NiAs-type TiS, point defect Gd_Ti, 1 out of 18 by HSE06 => density of states within about 0.4 eV of the Fermi level 0.300 states/eV per atom, spin polarisation near the Fermi level -8.71 %, net spin moment of the cell 5.376 μB, largest spin moment on one atom 6.919 μB
Pt5S4Se3Te3 (P3m1), neutral Te interstitial, 45-atom cell, from the pure elements by HSE06+D3(BJ) (remark: doubtful: it includes the strain energy of another functional's geometry) => formation energy 1.18 eV
tetragonal YAuGa6 (P4/mmm, tetragonal), point defect Pd_Au, 1 out of 4 by HSE06 => density of states within about 0.4 eV of the Fermi level 0.238 states/eV per atom
(010)-oriented monoclinic Al2NP surface (Cm, monoclinic), 8.7 Å thick film by HISS => ionization potential 6.04 eV
triclinic Pb2AuI7 (P-1, triclinic) by PBEsol => shear modulus (Hill average) 7.84 GPa, Young's modulus (Hill average) 19.81 GPa, Poisson's ratio (Hill average) 0.263, longitudinal speed of sound in a polycrystal 1.925 km/s, transverse speed of sound in a polycrystal 1.092 km/s
hexagonal Y6PtIn2 (P-62m, hexagonal), point defect Ta_Y (14-fold site), 1 out of 18 by PBEsol => substitution energy 1.41 eV
(010)-oriented orthorhombic Ti3Ir surface (Immm, orthorhombic), 8.8 Å thick film by r2SCAN => density of states within about 0.2 eV of the Fermi level 1.212 states/eV per atom
MgCo5Ga4 (P4/mmm), (110) surface, 4.1 Å film by PBEsol => density of states within about 0.2 eV of the Fermi level 1.230 states/eV per atom, spin polarisation near the Fermi level -64.40 %, largest spin moment on one atom 1.458 μB
orthorhombic ScBiO4 (Cmmm, orthorhombic) by PBEsol => computed band gap 0.22 eV
(11-20)-oriented trigonal Sr2NiCu3Si2 surface (P3m1, trigonal), 10.2 Å thick film by HSE06 => computed band gap 0.00 eV
trigonal CaMg3Al8 (P3m1, trigonal), neutral point defect V_Al (site 4 of 4), 36 atoms per supercell by HSE12s => density of states within about 0.4 eV of the Fermi level 0.394 states/eV per atom
V2MnPd8, thin film exposing the (100) face, ~13 Å thick, indexed on the ordered crystal's axes, outermost Pd replaced by Au by HSE12s => density of states within about 0.2 eV of the Fermi level 0.287 states/eV per atom, spin polarisation near the Fermi level -3.60 %, largest spin moment on one atom 4.588 μB
cubic WCrFeAl (F-43m, cubic), neutral point defect Cr_Al, 32-atom simulation cell, with respect to the elemental phases by PBEsol => formation energy 0.18 eV
RuPt (C2/m), Pd substituting for Pt, 1 in 18 by PBEsol => density of states within about 0.4 eV of the Fermi level 1.011 states/eV per atom
orthorhombic Mg2AuZn3 (Fmmm, orthorhombic) by HSE06 => density of states within about 0.4 eV of the Fermi level 0.241 states/eV per atom
Cd3HgTe4 (P3m1), neutral Cd vacancy (site 3 of 3), 32-atom cell, from the pure elements by r2SCAN+D3(BJ) => formation energy 2.77 eV
monoclinic Sc6GeS5 (C2/m, monoclinic) by r2SCAN => lattice constant a 6.448 Å, lattice constant b 11.18 Å, lattice constant c 6.449 Å, density 3.809 g/cm³, mean distance to the nearest neighbour 2.629 Å, β of the conventional cell 109.4 °
Y8CP3S4 (R-3m) by r2SCAN => lattice constant a 7.835 Å, lattice constant c 19.30 Å
trigonal ordered Ga0.75Al0.25P (P3m1, trigonal), point defect Pb_Al (site 1 of 2), 1 out of 6 by LDA (remark: doubtful) => net spin moment of the cell 0.000 μB, largest spin moment on one atom 0.000 μB
cristobalite-like GeSe2 (I-42d, tetragonal), point defect Zn_Ge, 6.25% Zn-doped by PBEsol => lattice constant a 5.635 Å, lattice constant c 9.838 Å, mean distance from the doped site to its 4 nearest neighbours 2.424 Å, change in volume per atom -2.983 %
In7GaAs6Sb2 (Pm), neutral Sb vacancy (next to 4 In), 32-atom cell, from the pure elements by LDA => formation energy 2.13 eV
wurtzite-derived Mg2SbN3 by SevenNet-0 (machine-learned potential) => volume 14.0 Å³ per atom
(11-20)-oriented rhombohedral Rh3Co4 surface (R-3m, rhombohedral), 3.9 Å thick film by LDA => work function 4.36 eV
(110)-oriented tetragonal ZrAg4 surface (I4/m, tetragonal), 13.9 Å thick film by PBEsol => work function 4.57 eV